Computed values

[DFT-PBE] baddeleyite-type TaNO: mh* (harmonic average over directions) = 1.209 mₑ
[DFT-PBEsol] tetragonal Fe6PtCo (P4/mmm), -1.5% biaxial strain in the (110) plane: mean density of states in a window of roughly ±0.2 eV centred on EF = 0.660 states/eV per atom, spin polarisation in the vicinity of the Fermi level = -35.02 %, maximum local spin moment = 2.670 μ_B, average in-plane stress (σxx + σyy)/2 (tensile > 0) = -3.659 GPa